Calculated properties

## O/Rh(111) after exposure to 1.5 L of O<sub>2</sub> at 200 K
kinetic Monte Carlo on PET-MAD (a learned potential) results
atomic oxygen coverage Θ: 0.43 ML

## Si hopping along Si¹⁺-Sn(for Si²⁺)-O at a Si(110)/SiO2 interface, model D (entry 71: Si-Si 2.49 Å, Si-O-Si 163°) at +2.0% strain
PET-MAD (a learned potential) results
formation energy referenced to the atom in crystalline Si: 3.22 eV
energy change ΔE of the diffusion jump: -2.12 eV

## O/Al(111) at -1% strain
PET-MAD (a learned potential) results
adsorption energy E<sub>ads</sub> of O at 1/4 monolayer: -5.41 eV
incremental adsorption energy of O from 1/4 to 1/2 ML coverage: -5.62 eV
adsorption energy of oxygen on increasing the coverage from 1/2 to 1 ML: -5.97 eV
perpendicular O vibrational frequency at 1/4 ML: 406 cm-1

## Si hopping along C(for Si³⁺)-O-C(for Si⁴⁺) at a Si(001)/SiO2 interface, model A (across 28: Si-O-Si 167°)
PET-MAD (a learned potential) results
energy change ΔE of the diffusion jump: -3.37 eV
migration barrier: 0.27 eV

## Ga_Ge defect coordinated to 1 Ti and 4 Ge at site 1 in plane 1 of Ge/a-Ti<sub>0.50</sub>Ge<sub>0.50</sub> junction sample 1
HSE06 + SOC results
E<sub>seg</sub> (bulk → site): -0.328 eV
shift in the Schottky barrier for electrons: 0.0868 eV

## elementary diffusion step of tellurium along O–Si(IV)–O at the SiO<sub>2</sub>/Si(001) interface with -8.0% applied strain (model A, around site 15, Si–O–Si bridge angles 140° and 139°)
PET-MAD (a learned potential) results
formation energy referenced to the atom in crystalline Si: 2.81 eV
migration barrier: 1.15 eV

## P_Si defect coordinated to 3 Ti and 3 Si at site 4 in plane 2 of Si/a-Ti<sub>0.50</sub>Si<sub>0.50</sub> junction sample 17
r²SCAN results
change in volume relative to the undoped structure: -1.92 Å³
residual energy (dopant removed): 0.00044 eV
magnitude of the volume change remaining once the dopant is removed: 0.086 Å³

## substitutional Se on Si site 11 (8 Ti and 1 Si neighbors) in the film of the amorphous Ti<sub>0.50</sub>Si<sub>0.50</sub>/Si contact (sample 14)
PET-MAD (a learned potential, unrelaxed) results
E<sub>seg</sub> (bulk → site): -1.47 eV

## B_Si at the a-Ti<sub>0.50</sub>(Si,Ge)0.50/Si<sub>0.5</sub>Ge<sub>0.5</sub> contact (sample 13, plane 1, site 1, neighbours: 2 Ge, 2 Si)
HSE06 + SOC results
E<sub>seg</sub> (bulk → site): -0.696 eV
shift in the Schottky barrier for electrons: 0.0753 eV

## a Σ5(310) grain boundary in Cu with O in hole 1 and O in hole 2 and O in hole 3
r²SCAN results
GB segregation energy E<sub>seg</sub> per defect: -1.21 eV
γ<sub>GB</sub>: -1.92 J/m²
excess volume V<sub>ex</sub>: 1.48 Å

## a (10-14) grain boundary in Ru with C in hole 2 and its roomy atom taken out
PET-MAD (a learned potential) results
GB segregation energy E<sub>seg</sub> per defect: -0.624 eV
γ<sub>GB</sub>: 2.12 J/m²
excess volume V<sub>ex</sub>: 0.735 Å

## reaction of F<sub>3</sub>Si-OH with two HF molecules
MP2 (Psi4) results
activation energy E<sub>a</sub>: 0.044 eV
E<sub>rxn</sub>: -0.270 eV

## insertion of SiCl(SiH<sub>3</sub>) into the H<sub>3</sub>Si–SiH<sub>3</sub> bond
OrbMol (a learned potential, on PBE0 structures) results
insertion barrier ΔE‡: 19.07 kJ mol⁻¹
E(products) − E(reactants): -190.56 kJ mol⁻¹
singlet-to-triplet excitation energy of the inserting species: 107.79 kJ mol⁻¹

## O hopping along Si³⁺-CH2(for O)-Si⁴⁺ at a thick Si(001)/SiO2 interface, model F (across 7: Si-O-Si 132°) at +5.0% strain
PET-MAD (a learned potential) results
energy change ΔE of the diffusion jump: -0.133 eV
migration barrier: 1.73 eV

## Ga_Si defect coordinated to 2 Ti and 3 Si at site 3 in plane 1 of Si/a-Ti<sub>0.50</sub>Si<sub>0.50</sub> junction sample 15
PET-MAD (a learned potential, unrelaxed) results
E<sub>seg</sub> (bulk → site): -0.394 eV

## Sn for Si in the film (site 10, with 8 Ti and 1 Si as neighbours) at a contact of amorphous Ti0.62Si0.38 on Si, sample 1
PET-MAD (a learned potential, unrelaxed) results
E<sub>seg</sub> (bulk → site): -0.185 eV